First-principles data

Within r²SCAN, NbGaSi [Cmcm] is found to have an occupation n_4d per Nb atom of 4.6, an E_F-referenced center of mass of the occupied Nb 4d partial DOS of -2.89 eV, an occupation n_4s per Ga atom of 1.0, an E_F-referenced center of mass of the occupied Ga 4s partial DOS of -7.05 eV, an occupation n_4p per Ga atom of 2.1 and an E_F-referenced center of mass of the occupied Ga 4p partial DOS of -4.02 eV.
Within r²SCAN, LaIrSn₂ [Cmcm] is found to have an occupation n_5d per La atom of 2.2, an E_F-referenced center of mass of the occupied La 5d partial DOS of -2.70 eV, an occupation n_4f per La atom of 0.2, an E_F-referenced center of mass of the occupied La 4f partial DOS of -1.90 eV, an occupation n_5d per Ir atom of 8.1 and an E_F-referenced center of mass of the occupied Ir 5d partial DOS of -2.76 eV.
Within r²SCAN, Sr₂Rh₃PtSn₄ [P-4m2] is found to have an occupation n_4d per Rh atom of 8.6, an E_F-referenced center of mass of the occupied Rh 4d partial DOS of -2.28 eV, an occupation n_5d per Pt atom of 9.2, an E_F-referenced center of mass of the occupied Pt 5d partial DOS of -3.51 eV, an occupation n_5s per Sn atom of 1.5 and an E_F-referenced center of mass of the occupied Sn 5s partial DOS of -7.82 eV.
Within r²SCAN, CaPd8Pt4 [I4/mmm] is found to have an occupation n_4d per Pd atom of 9.3, an E_F-referenced center of mass of the occupied Pd 4d partial DOS of -2.40 eV, an occupation n_5d per Pt atom of 8.9 and an E_F-referenced center of mass of the occupied Pt 5d partial DOS of -3.32 eV.